Simulation summary

indium phosphide InP, indium-site lithium (LiIn), charge state -2 by PBEsol => distance from Li to P (the 4 nearest P) 2.43 Å, stretching force constant between Li and P (the 4 nearest P) 2.6 eV/Å²
amorphous InGaZnO4 of low density (5.53 g/cm³), O atom (bonded to 2 Ga and 1 Zn at 1.81 to 2.01 Å), defect-free, quenched sample 6 by r²SCAN with semicore states (remark: such values missed their lab check; a learned potential made the glass) => quadrupole coupling C_Q of ¹⁷O 4.82 MHz
gaseous WMe5⁺, singlet, cation of: pentamethyltungsten by PBE0-D3(BJ)//ωB97X-D3(BJ) => electronic energy of the triplet relative to the singlet 0.53 eV
atomic H/Ir(111), clean surface, adsorbate density 0.98 nm^-2 by RPA@PBEsol//r²SCAN+rVV10 => adsorption energy (negative if bound) -2.67 eV
isolated Al atom dissolved in low-density a-SiO2, charge state +2, EF at midgap, averaged over the lowest-energy site of each cell by HSE06 on r²SCAN geometries (remark: not checked against measurements; the glass is a bond-switching model; charge or spin leaves the guest in some cells) => solution energy (against a free Al atom) -0.93 eV
gaseous ZrCl3(dmp), name: trichloro(3-dimethylaminopropyl)zirconium by ωB97X-D3(BJ) => Hirshfeld charge on the Zr atom 0.56 e, least positive Hirshfeld charge on one Cl atom -0.23 e, most positive Hirshfeld charge on one Cl atom -0.21 e, Hirshfeld charge on the 3-dimethylaminopropyl ligand 0.09 e
monoclinic HfO2, hafnium-site silicon next to an oxygen self-interstitial (Si_Hf–O_i), charge -1, spin 1/2, about C1 symmetry, nucleus: Hf with 8 O at 2.06 to 2.37 Å, 2.16 Å from the atom with the most spin by DD-PBE0 on HSE06 geometries (remark: this charge is never the stable one; the isotropic part lacks core polarization) => isotropic ¹⁷⁷Hf hyperfine coupling a -18.0 MHz, axial ¹⁷⁷Hf hyperfine coupling b (A∥ = a + 2b) -0.54 MHz
one F atom replacing one O atom in amorphous In-Ga oxide (In:Ga atomic ratio 1:1), charge -1, as a fluoride ion, with two electrons trapped near it, with F bonded to Ga at 2.06 Å, In at 2.21 Å, In at 2.33 Å by r2SCAN (remark: a learned potential made the glass; in a larger cell the conduction band may take its electrons) => highest harmonic wavenumber of the defect's atoms, with the host held 381 cm-1, Bader charge of that F -0.80 e
bare W(110), Mo(CO)6 adsorbed on a full inhibitor layer of bis(dimethylamino)dimethylsilane (bound by SiMe2(NMe2)2 → SiC4H12N* + C2H6N*; 1.3 per nm²), 1.48 nm² cell, gas at 10 Pa by transition-state theory on optB88-vdW//r²SCAN+rVV10 (remark: not checked against measurements; it binds more strongly between the inhibitors; with estimated vibrations) => log10 of the equilibrium fractional coverage by the intact molecule, ignoring reactions (250 °C) -8.1
NiCl2(10-14), reaction Ni* + DME(g) → Ni(DME)* (DME = 1,2-dimethoxyethane) at a top Ni atom (originally bonded to 5 Cl), 1.44 nm² cell by rev-vdW-DF2//r²SCAN+rVV10 (remark: not checked against measurements) => reaction energy of the ligand's uptake -0.95 eV
polar orthorhombic (Pca21) Hf0.5Zr0.5O2 with Sc on 6.25% of the cation sites and compensating vacancies on 1.56% of the O sites, stress-free, single Hf15Zr15Sc2O63 special quasirandom structure, lowest-barrier path found without constraints for polarization reversal in 32 formula units by LDA (remark: not checked against measurements; its saddle is one of uniform reversal) => switching barrier 37.8 meV per formula unit
a-GaZnO (Ga:Zn = 5:1), Ga atom (neighbours O at 1.83, 1.89 and 1.90 Å; H at 1.57 Å; nearest metal Ga at 3.00 Å; 1.57 Å from the defect) at an O vacancy holding one H (charge 0; as H on metal; the missing O was bonded to 3 Ga; nearest metals Ga at 1.7 Å, Ga at 2.2 Å, Ga at 2.4 Å, Ga at 3.1 Å and Zn at 3.5 Å) by r2SCAN (remark: not checked against measurements; a learned potential made the glass; this method's Ga and In couplings were 30 to 70% too small in two measured radicals; the isotropic part lacks core polarization; this form is never the stable one in HSE06) => isotropic ⁶⁹Ga hyperfine coupling -121 MHz, principal ⁶⁹Ga hyperfine value (smallest in size) -102 MHz, principal ⁶⁹Ga hyperfine value (middle in size) -128 MHz, principal ⁶⁹Ga hyperfine value (largest in size) -133 MHz
Cu2O(100) with a bridging OH density of 5.6 nm⁻², as a model of the native oxide on Cu, reaction [C2H5O]* + Ru(EtCp)2 → EtCp* + [C2H5O]Ru(EtCp) (Ru(EtCp)2 = bis(ethylcyclopentadienyl)ruthenium) at a full inhibitor layer of ethanol (bound by EtOH + OH* → C2H5O* + H2O; 5.6 per nm²), 1.43 nm² supercell, gas pressure 10 Pa by transition-state theory on r²SCAN+rVV10 (remark: not checked against measurements; from a constrained structure, not a true saddle; with estimated vibrations) => Arrhenius activation energy of the reaction from the adsorbed state (250 °C) 5.52 eV, log10 of the prefactor of the reaction from the adsorbed state in s⁻¹ (250 °C) 14.0, log10 of the rate constant of the reaction from the adsorbed state in s⁻¹ (250 °C) -39.1, log10 of the reaction probability per collision (250 °C) -53.1
B2 AlNi by RPBE//rev-vdW-DF2 (remark: not checked against measurements) => harmonic free energy of formation at 200 °C -0.629 eV/atom, harmonic free energy of formation at 300 °C -0.628 eV/atom, harmonic free energy of formation at 400 °C -0.627 eV/atom
a-SiO2 (4.1 OH/nm²), Si atom (in H8NSi3; bonded to 2 H and N, and to O of the surface) of the adsorbed product of the step O-H* + SiH3(NSi2H6) → O-SiH2(NSi2H6)* + H2, 0.69 nm⁻² coverage by PBEsol ΔSCF on r²SCAN+rVV10 geometries (remark: not checked against measurements; one small patch, and a learned potential made the glass; the surface is metastable, as it has a lower form; the product may have lower forms) => core-level Si 2p3/2 binding-energy shift (relative to Si bonded to 3 H and N in gaseous SiH3(NSi2H6)) 0.24 eV
CdTe (F-43m), in shear on (111) along [1-10], other stresses relaxed by r2SCAN => distance between the Cd-Te neighbours that the load stretches most (at 0% shear strain) 2.838 Å, distance between the Cd-Te neighbours that the load stretches most (at 1.4% shear strain) 2.838 Å, distance between the Cd-Te neighbours that the load stretches most (at 3.5% shear strain) 2.840 Å, distance between the Cd-Te neighbours that the load stretches most (at 7% shear strain) 2.842 Å, distance between the Cd-Te neighbours that the load stretches most (at 10.5% shear strain) 2.845 Å, distance between the Cd-Te neighbours that the load stretches most (at 14% shear strain) 2.852 Å